DFT results

Formula; Symmetry; Case; Method; Remark; Result
BaCa2Sn; Cmcm; (0 0 1) facet, thickness t = 9.0 Å; r2SCAN; -; density of states within about 0.2 eV of the Fermi level 1.139 states/eV per atom
SrAc2S2H4; I4/mmm; neutral native S interstitial, 45-atom supercell, referenced to the pure elements; HSE06; doubtful: it includes the strain energy of another functional's geometry; formation energy -1.32 eV